Crystal & Space group & System & Functional & Remark & Result \\
\hline
ordered In$_{0.5}$Ga$_{0.5}$N & Pmn2$_1$, No. 31 & - & CHGNet 0.3.0 (machine-learned potential) & - & Hill shear modulus 43.08 GPa; VRH Young's modulus 116.8 GPa; Poisson's ratio from the Hill-averaged bulk and shear moduli 0.356; empirically predicted hardness H$_V$ 6.505 GPa; v$_L$ (polycrystal) 5.466 km s⁻¹; transverse sound velocity v$_t$ of the polycrystalline aggregate 2.585 km s⁻¹ \\
YSc2InN4 & I4/mmm & (100) surface, 7.0 Å film & HSEsol & - & calculated lowest direct band-gap energy E$_{dir}$ 2.150 eV \\
beta-LiPb & Pm-3m & (110) surface, 12.4 Å film & PBEsol & - & γ$_{surf}$ 0.53 J/m² \\
Ga$_2$AlP$_2$As & P3m1, No. 156 & P$_{\mathrm{Al}}^{0}$, 24-atom supercell, elemental reference states & LAK & doubtful: it includes the strain energy of another functional's geometry & defect formation enthalpy ΔH$_f$ 3.39 eV \\
Y$_4$In$_4$AlGaN$_{10}$ & P2/m, No. 10 & - & WC & - & calculated energy band gap 1.33 eV \\
CuInTe2 & I-42d & Hg substituting for In, 1 in 8 & PBE & - & lattice parameter a 6.274 Å; c-axis lattice parameter 12.67 Å; mean dopant-site bond length (CN = 4) 2.865 Å; change in cell volume per atom -0.455 % \\
ordered Mg$_{0.375}$Zn$_{0.625}$Te & Cm, No. 8 & - & PBEsol & doubtful: it includes the strain energy of another functional's geometry & MgTe–ZnTe mixing energy (P63mc endmembers as reference) 15.82 meV/atom \\
Ba$_2$HfZrO$_6$ & Fm$\bar{3}$m, No. 225 & Zr$_{\mathrm{Hf}}^{0}$, 40-atom supercell, elemental reference states & PBE & doubtful: it includes the strain energy of another functional's geometry & defect formation enthalpy ΔH$_f$ 0.44 eV \\